PBEsol gives triclinic Li4Si2SeS5 in P1, #1 (remark: doubtful) a m_h* (harmonic average over directions) of 1.744 m_0.
r2SCAN gives orthorhombic ordered Ge0.25Si0.75O2 in Cmmm, #65 a shear modulus (VRH average) of 203.8 GPa, a Hill-averaged Young's modulus of 497.2 GPa, a Poisson's ratio (Hill) of 0.220, an isotropic aggregate V_P of 10.85 km s⁻¹ and a transverse sound velocity v_t of the polycrystalline aggregate of 6.498 km s⁻¹.